Simulation summary

Q: What does scalar-relativistic PBE0 give for an isolated pair of neutral Be and C atoms (lowest electronic state found, classical scattering by the repulsive part of the potential, by centre-of-mass energy) (remark: not checked against measurements)?
A: The cross section for momentum transfer at an energy of 100 eV is 0.903 Å², the cross section for momentum transfer at an energy of 300 eV is 0.384 Å², the cross section for momentum transfer at an energy of 1000 eV is 0.130 Å² and the cross section for momentum transfer at an energy of 3000 eV is 0.0365 Å².

Q: What does scalar-relativistic ωB97M-V give for a single gas-phase pair of neutral As and In atoms (lowest electronic state found, classical scattering, repulsive part of the potential, vs. center-of-mass energy) (remark: not checked against measurements)?
A: The cross section for momentum transfer at an energy of 100 eV is 4.55 Å², the cross section for momentum transfer at an energy of 300 eV is 2.94 Å², the cross section for momentum transfer at an energy of 1000 eV is 1.65 Å² and the cross section for momentum transfer at an energy of 3000 eV is 0.863 Å².

Q: What does scalar-relativistic r2SCAN give for a single gas-phase pair of neutral Cs and Au atoms (lowest electronic state found, classical scattering, repulsive part of the potential, vs. center-of-mass energy) (remark: not checked against measurements)?
A: The cross section for momentum transfer at an energy of 100 eV is 5.88 Å², the cross section for momentum transfer at an energy of 300 eV is 3.92 Å², the cross section for momentum transfer at an energy of 1000 eV is 2.31 Å² and the cross section for momentum transfer at an energy of 3000 eV is 1.29 Å².

Q: What does scalar-relativistic PBE0 give for the Cd–Cd pair (neutral atoms, isolated) (lowest electronic state found, classical scattering, repulsive part of the potential, vs. center-of-mass energy) (remark: not checked against measurements)?
A: The cross section for momentum transfer at an energy of 100 eV is 5.46 Å², the cross section for momentum transfer at an energy of 300 eV is 3.50 Å², the cross section for momentum transfer at an energy of 1000 eV is 1.94 Å² and the cross section for momentum transfer at an energy of 3000 eV is 1.06 Å².

Q: What does scalar-relativistic CCSD(T) give for a single gas-phase pair of neutral H and Cs atoms (lowest electronic state found, classical scattering, repulsive part of the potential, vs. center-of-mass energy) (remark: not checked against measurements)?
A: The cross section for momentum transfer at an energy of 100 eV is 1.40 Å² and the cross section for momentum transfer at an energy of 300 eV is 0.620 Å².

Q: What does scalar-relativistic CCSD(T) give for a single gas-phase pair of neutral Ne and Ga atoms (lowest electronic state found, classical scattering, repulsive part of the potential, vs. center-of-mass energy) (remark: not checked against measurements; less sure, as one determinant describes the pair poorly)?
A: The cross section for momentum transfer at an energy of 300 eV is 1.59 Å², the cross section for momentum transfer at an energy of 1000 eV is 0.745 Å² and the cross section for momentum transfer at an energy of 3000 eV is 0.339 Å².

Task: estimate the scalar-relativistic CCSD(T) result for an isolated pair of neutral Ne and Cs atoms (lowest electronic state found, classical scattering by the repulsive part of the potential, by centre-of-mass energy) (remark: not checked against measurements; the basis may hold a barely bound electron too tightly).
Answer: cross section for momentum transfer at an energy of 3000 eV 0.498 Å²

Task: estimate the scalar-relativistic PBE0 result for the Mo–Mo pair (neutral atoms, isolated) (lowest electronic state found, classical scattering, repulsive part of the potential, vs. center-of-mass energy) (remark: not checked against measurements).
Answer: cross section for momentum transfer at an energy of 100 eV 4.33 Å², cross section for momentum transfer at an energy of 300 eV 2.96 Å², cross section for momentum transfer at an energy of 1000 eV 1.74 Å² and cross section for momentum transfer at an energy of 3000 eV 0.917 Å²